{"formula": "Fe₃CoNi₈", "sg": "Pmmm, #47", "case": "Al-on-Ni substitution (Al_Ni) (site 2 of 5), 6.25% Al", "xc": "vdW-DF-cx", "density of states within about 0.4 eV of the Fermi level [states/eV per atom]": 0.862, "spin polarisation near the Fermi level [%]": -51.54, "net spin moment of the cell [μB]": 28.13, "largest spin moment on one atom [μB]": 2.856}
{"formula": "SnGeSiN4", "case": "(100) film, about 14 Å thick (on the ordered crystal's own axes)", "xc": "HSE06", "remark": "doubtful: the gap is so narrow that the bands may be crossed or inverted", "calculated band gap [eV]": 0.1}
{"formula": "SnGe", "sg": "P-6m2", "xc": "LDA", "volume [Å³/atom]": 27}
{"formula": "AuBe5-type ZrNi₅", "case": "Mo-on-Zr substitution (Mo_Zr), 1 in 4", "xc": "r2SCAN", "remark": "doubtful", "net spin moment of the cell [μB]": 4.656}
{"formula": "InGaSSe", "sg": "R3m, #160", "case": "ultrathin sheet, 1 layer", "xc": "PBE+D4", "remark": "doubtful", "ionization potential [eV]": 6.0}
{"formula": "collapsed tetragonal CaFe2As2", "sg": "I4/mmm", "case": "(100) surface, 5.9 Å film", "xc": "LDA", "remark": "doubtful", "density of states within about 0.2 eV of the Fermi level [states/eV per atom]": 1.074}
{"formula": "NaLaO₂", "case": "thin film exposing the (110) face, about 8 Å thick", "xc": "PBEsol", "calculated band gap [eV]": 1.8}
{"formula": "ZrGeTe", "sg": "P4/nmm", "case": "Hf substituting for Zr, 25% Hf", "xc": "HSE06", "calculated gap between filled and empty levels [eV]": 0.097}
{"formula": "ordered SnS₁.₅Se₀.₅", "sg": "Cm, #8", "case": "ultrathin sheet, 2 layers", "xc": "r2SCAN+D3(BJ)-ATM", "remark": "doubtful", "electron effective mass [m_e]": 0.37}
{"formula": "Ti₂BSn", "sg": "P6₃/mmc, #194", "case": "neutral Ti vacancy (V_Ti), 32-atom cell", "xc": "PBE", "density of states within about 0.4 eV of the Fermi level [states/eV per atom]": 0.522}
{"formula": "Si₃C (112̄0) surface", "sg": "R3m, #160", "case": "5.1 Å film", "xc": "PBE", "work function [eV]": 5.0}
{"formula": "Hf₂ZrMoPb₂ (0 0 1) surface", "sg": "Immm, #71", "case": "22.7 Å film", "xc": "PBEsol", "surface energy [J/m2]": 0.6}
{"formula": "InGaSc2O6", "sg": "Cm", "xc": "PBE", "formation energy [eV/atom]": -2.6}
{"formula": "FeNiB2", "sg": "Amm2", "case": "(010) surface, 4.4 Å film", "xc": "PBE", "work function [eV]": 4.7}
{"formula": "YGaO₃", "sg": "R32, #155", "xc": "HSE06", "calculated widest gap near the Fermi level [eV]": 4.956, "calculated gap between filled and empty levels [eV]": 4.956}
{"formula": "ordered MgS₀.₅Se₀.₅", "sg": "P4̄m2, #115", "xc": "r2SCAN+rVV10", "volume [Å³/atom]": 24}
{"formula": "Pb₂BiSb₃O₆S₆", "sg": "P1, #1", "xc": "PBEsol", "elastic Debye temperature [K]": 246.1}
{"formula": "ordered AlSe₀.₅S₀.₅", "case": "neutral Al vacancy (V_Al) (next to 1 Al and 3 Se) in a sheet, 36-atom cell", "xc": "HSE06", "remark": "doubtful", "electron affinity [eV]": 5.7}
{"formula": "Nb₂CrMnP₂ (1 0 0) surface", "sg": "Pmn2₁, #31", "case": "3.5 Å film", "xc": "PBEsol", "surface energy [J/m2]": 2.7}
{"formula": "Pb₂SnS₃", "sg": "P3̄m1, #164", "case": "Bi-on-Pb substitution (Bi_Pb), 1 in 8", "xc": "rSCAN", "remark": "doubtful: it includes the strain energy of another functional's geometry", "substitution energy [eV]": 1.3}
{"formula": "Ge5Si2C", "sg": "P3m1", "case": "neutral C vacancy, 32-atom cell, from the pure elements", "xc": "rev-vdW-DF2", "formation energy [eV]": -2.3}
{"formula": "FeGa₃ (0 0 1) surface", "sg": "P4₂/mnm, #136", "case": "13.0 Å film", "xc": "PBEsol", "largest spin moment on one atom [μB]": 1.173}
{"formula": "YNbO₄", "sg": "P2/c, #13", "case": "neutral Y vacancy (V_Y), 24-atom cell", "xc": "PBEsol", "net spin moment of the cell [μB]": 3, "largest spin moment on one atom [μB]": 0.444}
{"formula": "InGa3C3", "sg": "P-6m2", "case": "(11-20) surface, 8.6 Å film", "xc": "WC", "density of states within about 0.2 eV of the Fermi level [states/eV per atom]": 0.278}